Computed values

| Formula | Case | Theory | Remark | Bond length O-Si [Å] | Bond length O-N (to the adsorbate) [Å] |
|---|---|---|---|---|---|
| non-crystalline SiO$_2$ carrying 4.1 OH per nm² of surface | surface O atom (bonded to Si, and to N of the adsorbate; 1.1 Å below the adsorbate-free surface's top heavy atom) beside adsorbed atomic N, surface coverage 0.69 nm⁻² | r2SCAN+rVV10 | one small patch, and a learned potential made the glass; the surface is metastable, as it has a lower form; a bond of the surface opens | 1.70 | 1.37 |